| Compound | System | Functional | Remark | Result |
|---|---|---|---|---|
| α-cristobalite SiO₂(101) slab with single (Q3) silanols at a coverage of 4.9 nm⁻² | N atom (in C7H12HfNO2; bonded to 2 C and Hf; accepting an H bond from O) of the adsorbed product of the step O-Hf(C5H5)(NMe2)2* + H2O2 → O-Hf(C5H5)(NMe2)(OOH)* + HNMe2 (earlier: HfCp(NMe2)3 binds at O-H and loses NMe2 as HNMe2), coverage 0.61 per nm² | r2SCAN ΔSCF on r2SCAN+rVV10 geometries | its lab check passed, but had no case like this; the product may have lower forms | core-level N 1s binding energy (from the vacuum level of the adsorbate-free surface, calibrated to one measured line) 403.22 eV |
| amorphous Si₃N₄ bearing 4.3 NH₂ groups and 4.3 NH groups per square nanometer | surface N atom (bonded to H and 2 Si, and to Hf of the adsorbate; donating an H bond to N; 2.1 Å below the adsorbate-free surface's top heavy atom) beside the adsorbed product of the step N-H* + Hf(NMe2)4 → N-Hf(NMe2)3* + HNMe2, coverage 0.86 per nm² | HSE06 ΔSCF on r2SCAN+rVV10 geometries | its lab check passed, but had no case like this; one small patch, and a learned potential made the glass; the surface is metastable, as it has a lower form; the product may have lower forms | core-level N 1s binding energy (from the vacuum level of the adsorbate-free surface, calibrated to one measured line) 402.27 eV; core-level N 1s binding-energy shift (relative to the substrate's own line) 1.19 eV |